| compound | space group | system | theory | remark | result | experimental value |
|---|---|---|---|---|---|---|
| tetragonal calcium magnesium lead phosphide CaMgPb2P4 | I-4, tetragonal | - | r2SCAN+D3(BJ) | doubtful: it includes the strain energy of another functional's geometry | heat of formation -0.27 eV per atom | - |
| cubic cobalt germanide Co7Ge | Fm-3m, cubic | - | PET-OMat-S (machine-learned potential) | - | cell volume per atom 11.1 A^3/atom | - |
| monoclinic As7PS12 | Pm, monoclinic | at the lattice parameters of Sb7PS12 | B3LYP | - | calculated band gap 1.86 eV | - |
| YAB (YAl3B4O12) | R32, rhombohedral | P = 8 GPa | HSE06+BSE | - | binding energy E_bind of the lowest momentum-direct exciton 1.392 eV; optical gap (lowest bright exciton) 6.492 eV; refractive index n at 589 nm with electron-hole interaction 1.821 | YAl3B4O12 (R32) at ambient pressure: refractive index = 1.7553 (at 1064 nm, in the basal plane) |
| tetragonal SrCu2GeO4 | I-42m, tetragonal | - | TM | - | density of states within about 0.2 eV of the Fermi energy 0.143 states/eV per atom | - |
| Ba5Sr3Ca2Zn2 | I4mm | I4mm order with 53% unlike pairs | PET-OMat-S (machine-learned potential) | - | G_H 7.33 GPa; VRH Young's modulus 18.34 GPa; ΔE relative to the Imm2 configuration 4.217 meV/atom; ν_VRH 0.250; isotropic aggregate V_P 2.559 km/s; aggregate shear-wave velocity V_S 1.477 km/s | - |
| SnGe4SeTe4 | I4/mmm | - | DFT-r2SCAN | - | cell volume per atom 26.8 A^3/atom | - |
| orthorhombic intermetallic Nb2WCo4Ag | Pmmm, orthorhombic | -1.5% strain applied along the [100] axis | PET-OMat-S (machine-learned potential) | - | cell volume per atom 13.8 A^3/atom | - |
| trigonal Ti2VS2Se4 | P3m1, trigonal | - | r2SCAN+D3(BJ) | - | density of states within about 0.2 eV of the Fermi energy 0.129 states/eV per atom; spin polarization near the Fermi level 49.36 %; largest on-site spin moment 1.198 μ_B | - |
| Mn5MoSi2 | P-4m2 | - | DFT-r2SCAN | doubtful | calculated band gap 0.00 eV | - |
| hexagonal Bi2Si3S9 | P63/m, hexagonal | - | HSE06+D3 | - | mass per unit volume 3.588 g/cc; average nearest-neighbor distance 2.180 Å; cell length a 8.431 Å; lattice constant c 11.89 Å; mean first-shell distance at the S site 2.117 Å | - |
| tetragonal silver tin bismuth phosphide Ag12Sn2BiP | I4/mmm, tetragonal | - | optB88-vdW | - | density of states within about 0.4 eV of the Fermi energy 0.287 states/eV per atom | - |